compound; system; functional; remark; O–Si bond length [Å]; O(surface)-V(adsorbate) bond distance [Å]
(101) face of alpha-cristobalite SiO2 carrying 4.9 hydroxyls per square nanometre as single silanols; "surface O atom (bonded to Si, and to V of the adsorbate; 0.4 Å below the adsorbate-free surface's top heavy atom) beside the adsorbed product of the step O-VCl3* + H2O + H2O → O-VCl2(OH)* + HCl + H2O (earlier: VCl4 binds at O-H and loses Cl as HCl), surface concentration Γ = 0.61 nm⁻²"; r²SCAN+rVV10; the product may have lower forms; 1.65; 1.73